Calculated properties

Task: estimate the DLPNO-CCSD(T)/CBS//B3LYP-D4 plus ωB97M-V/SMD solvation result for the aqueous reaction in which the HO2⁻ anion oxidizes the germanium–silicon bond of the SiGe model cluster GeH2(SiH3)-SiH3 (no further explicit waters, etchant at 1 mol/L, an alternative to the lowest path found, multistep oxidation) (remark: this method missed its lab check; rough, as a constrained structure stands in for a saddle; with so few waters the separated reactants lie too high, so the etchant seems too reactive; ωB97M-V's barriers for Ge and SiGe are far above those from measured etch rates).
Answer: Gibbs energy barrier at 25 °C (largest rise from the reactants or any minimum reached first) 29.8 kJ/mol

Q: What does LAK on r2SCAN geometries give for an In atom (bonded to 5 O; 3.60 Å from the defect) at an O vacancy holding two H (charge 0; as two H on metals; the missing O was bonded to 2 In, 1 Ga and 1 Zn; nearest metals Ga at 2.1 Å, In at 2.2 Å, Zn at 2.3 Å, In at 2.5 Å and Zn at 3.2 Å) in amorphous InGaZnO4 (remark: such values missed their lab check, which had only other elements; a learned potential made the glass)?
A: The quadrupole coupling C_Q of ¹¹⁵In is 137 MHz.

Task: estimate the PBEsol + Boltzmann transport with a constant relaxation time result for the Al-Ca compound Al4Ca in I4/mmm, No. 139 (cell and coordinates from the r²SCAN meta-GGA) (remark: the same calculation in r2SCAN missed its lab check on Hall coefficients for a constant mean free path; the mean Hall coefficient's sign depends on the scattering that is assumed; so anisotropic that a polycrystal's value can lie far from the mean).
Answer: ordinary weak-field Hall coefficient at 295 K (negative if electron-like) (field along a) 1.07 ×10⁻¹⁰ m³/C, ordinary weak-field Hall coefficient at 295 K (negative if electron-like) (field along c) -0.857 ×10⁻¹⁰ m³/C and ordinary weak-field Hall coefficient at 295 K (negative if electron-like) (averaged over directions) 0.426 ×10⁻¹⁰ m³/C

Q: What does transition-state theory on r2SCAN+rVV10 give for bis(tert-butylimido)bis(dimethylamido)molybdenum adsorbed on a full inhibitor layer of ethanol (bound by EtOH + OH* → C2H5O* + H2O; 5.4 per nm²) on amorphous Al2O3 with 7.2 OH/nm² (1.11 nm² supercell, gas pressure 10 Pa) (remark: not checked against measurements; crowded by its periodic images; one patch of a glass that a learned potential made; the slab has a lower form; with estimated vibrations)?
A: The log10 of the equilibrium fractional coverage by the intact molecule, ignoring reactions (250 °C) is -8.6.

Task: estimate the transition-state theory on HSE06-D3(BJ)//r2SCAN+rVV10 result for the reaction C4H4N* + H* → pyrrole at a full inhibitor layer of pyrrole (bound by pyrrole + OH* → C4H4N* + H2O; 3.3 per nm²) on amorphous HfO2 with 6.7 OH/nm² (supercell area of 1.19 nm²) (remark: r2SCAN+rVV10 missed its lab check on layers' densities and losses; one patch of a glass that a learned potential made; the loss may only thin the layer).
Answer: log10 of the net rate per site in s⁻¹, ignoring competing reactions (150 °C) 5.0, log10 of the net rate per site in s⁻¹, ignoring competing reactions (250 °C) 7.2, log10 of the net rate per site in s⁻¹, ignoring competing reactions (350 °C) 8.6 and log10 of the net rate per site in s⁻¹, ignoring competing reactions (450 °C) 9.3

Task: estimate the optB88-vdW//rev-vdW-DF2 result for the cyclo[CH2CH2CH2CHCHCH] surface species on cobalt (0001) (remark: the same calculation in rev-vdW-DF2 missed its lab check).
Answer: formation energy (against CH4(g) and H2(g)) 4.44 eV

Q: What does r²SCAN give for an In atom (bonded to 6 O; 3.82 Å from the defect) at interstitial H (charge -1; as H on metal; nearest metals In at 1.8 Å, In at 1.8 Å, In at 3.2 Å, In at 3.3 Å and In at 3.5 Å) in a-InGaZnO (In:Ga:Zn = 10:1:1) (remark: not checked against measurements; a learned potential made the glass; usually not the lowest form at this charge; includes a lasting rearrangement of the glass; without the cell's charged background, about 0.2 eV higher per unit of positive charge; with the core hole its sign may differ)?
A: The initial-state In 1s binding-energy shift (relative to its element's mean in the defect-free film) is -0.27 eV and the initial-state In 1s binding-energy shift (relative to the same atom without the defect) is -0.29 eV.

Task: estimate the harmonic transition-state theory on optB88-vdW//rev-vdW-DF2 result for the splitting of surface-bound MoO(NH3)Cl into surface-bound MoO(NH3) and one chlorine adatom on the (001) face of beta-Mo2N terminated by molybdenum and nitrogen (remark: the same calculation in rev-vdW-DF2 missed its lab check on barriers).
Answer: log10 of the forward rate constant in s⁻¹ (200 °C) 6.1, log10 of the forward rate constant in s⁻¹ (300 °C) 7.3, log10 of the forward rate constant in s⁻¹ (400 °C) 8.2 and log10 of the backward rate constant in s⁻¹ (300 °C, per site at unit coverages) 11.2

Task: estimate the r²SCAN result for Ti monovacancy in a-TiSi (mean value over the sites sampled) (remark: not checked against measurements; a learned potential made the glass; sites were chosen for an easy hop of the host's atom).
Answer: formation energy (against bulk Ti) 2.31 eV

Task: estimate the transition-state theory with Eckart tunneling on ωB97M-V//ωB97X-D3(BJ) (ωB97X-V for some structures) result for the gas-phase reaction MoOF4 + Si(OH)2(OSiH3)2 → MoO(OSi(OH)(OSiH3)2)F3 + HF (second reactant: a molecular model of a geminal silanol; surface modeled: silica) (remark: not checked against measurements).
Answer: log10 of the rate constant in cm³ molecule⁻¹ s⁻¹ (100 °C, high-pressure limit) -17.0, log10 of the rate constant in cm³ molecule⁻¹ s⁻¹ (200 °C, high-pressure limit) -16.8, log10 of the rate constant in cm³ molecule⁻¹ s⁻¹ (300 °C, high-pressure limit) -16.6 and log10 of the rate constant in cm³ molecule⁻¹ s⁻¹ (400 °C, high-pressure limit) -16.5

Task: estimate the B3LYP-D4/C-PCM with 12 explicit outer waters result for the water-solvated [AsCl3(H2O)] complex (seesaw, S = 0).
Answer: mean bond length from As to Cl 2.270 Å, mean bond length from As to water 2.434 Å, number of hydrogen bonds donated to the outer waters 2 and number of hydrogen bonds accepted from the outer waters 1

Task: estimate the GGA-PBEsol result for the point defect Mn_Si in Si (uncharged, 3 unpaired e⁻) (remark: rough, as its electronic state depends on the k-points; rough, as an atom is too loosely held to be harmonic).
Answer: on-site force constant of Mn (softest direction) 8.8 eV/Å², on-site force constant of Mn (intermediate direction) 8.9 eV/Å² and on-site force constant of Mn (stiffest direction) 11.5 eV/Å²

Task: estimate the optB88-vdW//rev-vdW-DF2 result for the reaction MoF5* + Zn* → MoF4* + ZnF* on Mo(110) (remark: this method puts whole depositions too far uphill).
Answer: reaction energy (each species adsorbed separately) -0.33 eV

Task: estimate the binary-encounter-Bethe (BEB) theory on Hartree-Fock orbitals with an ωB97M-V threshold result for gaseous HfHF2 (name: difluorohydridohafnium) (remark: not checked against measurements; Hartree-Fock's electronic state may differ from DFT's).
Answer: electron-impact ionization rate coefficient (Maxwellian electrons, kT = 2 eV) 2.8e-16 m³/s, electron-impact ionization rate coefficient (Maxwellian electrons, kT = 3 eV) 1.7e-15 m³/s, electron-impact ionization rate coefficient (Maxwellian electrons, kT = 5 eV) 9e-15 m³/s and electron-impact ionization rate coefficient (Maxwellian electrons, kT = 10 eV) 4.3e-14 m³/s

Q: What does B2GP-PLYP-D3(BJ)//ωB97X-D3(BJ) give for gaseous WCl2(OH)⁻ (triplet, anion of: dichloro(hydroxo)tungsten) (remark: a ground state's spin is unsure)?
A: The electronic energy of the quintet relative to the triplet is 0.15 eV.

Task: estimate the rev-vdW-DF2 result for the reaction CpH* → (Cp)* + H* on Al/Co-terminated CoAl(110).
Answer: C-H distance in the transition state (breaking bond) 1.46 Å, magnitude of the transition state's imaginary frequency (rigid slab) 829 cm-1, net Bader charge on the adsorbate in the transition state -0.70 e and zero-point correction to the forward barrier -0.15 eV

Task: estimate the r2SCAN+rVV10 with HSE06 band edges result for the point defect F_i in zinc telluride ZnTe (chemical potentials referenced to the elemental phases) (remark: a lower state may be missing; not checked against measurements).
Answer: formation energy with Fermi level in mid gap -2.63 eV and most stable charge with Fermi level in mid gap -1 e

Q: What does HSE06 on r2SCAN geometries give for an O atom (bonded to 2 In, 1 Ga and 1 Zn; to 2 In and 1 Zn without the defect; 2.73 Å from the defect) at an O vacancy holding one H (charge +1; as H on metal; the missing O was bonded to 1 In, 1 Ga and 1 Zn; nearest metals Ga at 2.0 Å, Zn at 2.0 Å, In at 2.2 Å, In at 3.2 Å and In at 3.3 Å) in amorphous In-Ga-Zn oxide (In:Ga:Zn = 4:2:3) (remark: such values missed their lab check; a learned potential made the glass; includes a lasting rearrangement of the glass)?
A: The quadrupole coupling C_Q of ¹⁷O is 3.62 MHz.

Q: What does HSE06 ΔSCF on r2SCAN+rVV10 geometries give for a C atom (in C6H20HfN3O3Zr; bonded to 3 H and N; one of 6 alike) of the adsorbed product of the step Hf-O-H* + Zr(NMe2)4 → Hf-O-Zr(NMe2)3* + HNMe2 (earlier: HfCl4 binds at O-H and loses Cl as HCl, then H2O replaces the grafted group's Cl with OH, releasing HCl (three times)) on α-cristobalite SiO2(101) with 4.9 single silanols per nm² (coverage 0.61 per nm²) (remark: not checked against measurements; the product may have lower forms)?
A: The core-level C 1s binding-energy shift (relative to C bonded to 3 H and N in gaseous Zr(NMe2)4) is -0.22 eV.

Task: estimate the ωB97X-D3(BJ) result for the gas-phase abstraction RuOF4 + SiH3 → RuOF3 + SiH3F.
Answer: Hirshfeld charge on the Ru in the first product 0.94 e, Si-F distance (new bond in the second product) 1.61 Å, Si-F Mayer bond order (new bond in the second product) 1.06 and Hirshfeld charge on the Si in the second product 0.43 e

Task: estimate the scalar-relativistic r2SCAN result for a single gas-phase pair of neutral Rh and Cs atoms (lowest-energy state found, separate α and β spatial orbitals).
Answer: expectation value of S² (0.35 Å apart) 0.00, expectation value of S² (0.4 Å apart) 0.00, expectation value of S² (0.45 Å apart) 0.00, expectation value of S² (0.5 Å apart) 0.00, expectation value of S² (0.6 Å apart) 2.01 and expectation value of S² (0.7 Å apart) 1.01

Task: estimate the PBE0-D3(BJ)//ωB97X-D3(BJ) result for the gas-phase dissociative ionization e⁻ + HfCp2H2 → HfCpH2⁺ + Cp + 2 e⁻ (remark: not checked against measurements).
Answer: thermochemical threshold energy at 0 K 11.11 eV

Q: What does GGA-PBEsol give for the Ca-Pd-In compound Ca2Pd2In in C2/c, No. 15 (r2SCAN-relaxed structure, b < c < a)?
A: The mean Fermi velocity is 5.38 ×10⁵ m/s.

Q: What does detailed balance with unit sticking on RPBE//rev-vdW-DF2 give for Rh(111) with adsorbed C2H4 (remark: the same calculation in rev-vdW-DF2 missed its lab check on binding energies)?
A: The log10 of the desorption rate constant in s⁻¹ (200 °C) is 11.2, the log10 of the desorption rate constant in s⁻¹ (300 °C) is 12.0 and the log10 of the desorption rate constant in s⁻¹ (400 °C) is 12.5.

Q: What does harmonic transition-state theory on r2SCAN+rVV10//rev-vdW-DF2 give for MeC(NMe)2* + HCOOH* → MeC(NMe)(NHMe)* + HCOO* on Cu(111) (HMe-amd: N,N'-dimethylacetamidine, Me-amd: N,N'-dimethylacetamidinate) (remark: the same calculation in rev-vdW-DF2 missed its lab check on barriers)?
A: The log10 of the forward rate constant in s⁻¹ (200 °C, per site at unit coverages) is 12.4, the log10 of the forward rate constant in s⁻¹ (300 °C, per site at unit coverages) is 12.2, the log10 of the forward rate constant in s⁻¹ (400 °C, per site at unit coverages) is 12.1 and the log10 of the backward rate constant in s⁻¹ (300 °C, per site at unit coverages) is 9.1.

Q: What does rev-vdW-DF2//r2SCAN+rVV10 give for the reaction N(surface) + 3 HF(g) → 3 F(surface) + NH3(g) on rearranged form of amorphous Si3N4 with F and NH, after replacing 5.2 N per nm² by 3 F each (cell area 1.16 nm²) (remark: not checked against measurements; a rebuilt layer, which a real surface needn't reach; its edge-sharing tetrahedra may be unusually reactive; one patch of a glass that a learned potential made)?
A: The mean reaction energy (from zero up to this coverage) is -3.08 eV and the mean reaction energy (from 3.4 per nm² up to this coverage) is -2.14 eV.

Task: estimate the HSE06 + transition-state theory with a kT/h prefactor result for a regular Hf-O bond near the interface of amorphous HfO2 on amorphous In2O3 (1.5 Å into the amorphous HfO2 from interface 2, total charge 0, reaction: Hf-O + H2O → Hf-OH + H-O) (remark: one path at one site in one model; the bonds that change differ from those named; not checked against measurements).
Answer: log10 of the zero-point-corrected forward rate per second (at 125 °C) 1.9, log10 of the zero-point-corrected forward rate per second (at 400 °C) 6.6, log10 of the zero-point-corrected reverse rate per second (at 125 °C) 9.2 and log10 of the zero-point-corrected reverse rate per second (at 400 °C) 10.9

Task: estimate the ωB97M(2) with measured sublimation enthalpies and rev-vdW-DF2's formation energy of the solid result for the reaction 2 Ta(CH3)3Cl2(g) + 26/7 [AlH(CH3)2]2(g) → Ta2Al(s) + 17/7 Al(CH3)3(g) + 43/14 Al(CH3)2Cl(g) + 13/14 AlH(CH3)Cl(g) + 13/2 CH4(g) (remark: the same calculation in ωB97M-V missed its lab check).
Answer: reaction enthalpy at 298 K -4.67 eV

Task: estimate the rev-vdW-DF2 result for an AbA BcB-stacked WS2 bilayer at 0° twist (with +1% biaxial strain applied, stacking notation starts at the bottom, capitals mark anions) (remark: not checked against measurements).
Answer: valence band maximum relative to the vacuum above -5.518 eV and conduction band minimum relative to the vacuum above -4.296 eV

Q: What does r²SCAN give for the bcc Mo(110) / 15 atomic planes of O-terminated monoclinic MoO2(010) / bcc Mo(110) junction (bottom-to-top order, 12:3:12 commensurate interface supercell (surface cells per layer), max. strain 2.8%, layer-to-layer twist of close-packed rows 12°, then 12°) (remark: an idealized interface; a layer is distorted or partly rebuilt)?
A: The interlayer spacing (between the lower Mo and the MoO2) is 1.38 Å, the shortest Mo-O distance (between the lower Mo and the MoO2) is 2.05 Å and the shortest Mo-Mo distance (between the lower Mo and the MoO2) is 2.64 Å.

Task: estimate the r2SCAN+rVV10 result for the reaction BH3(g) → BH2* + H* (dissociative adsorption; BH2 goes to the Sn atom and H to the Ge atom) at the two atoms of one dimer (bare Ge and bare Sn) on clean (001) surface of germanium with 2×1 periodicity (surface supercell of 2.56 nm²) (remark: not checked against measurements).
Answer: reaction energy (from the separated reactants to the product) -1.21 eV

Q: What does harmonic transition-state theory on optB88-vdW//rev-vdW-DF2 give for the reaction CF3C(O)2CHC(CF3)O* → CHC(CF3)O* + CF3C(O)O* on Ru(0001) (remark: the same calculation in rev-vdW-DF2 missed its lab check on barriers)?
A: The log10 of the forward rate constant in s⁻¹ (200 °C) is 8.5, the log10 of the forward rate constant in s⁻¹ (300 °C) is 9.4, the log10 of the forward rate constant in s⁻¹ (400 °C) is 10.0 and the log10 of the backward rate constant in s⁻¹ (300 °C, per site at unit coverages) is 1.5.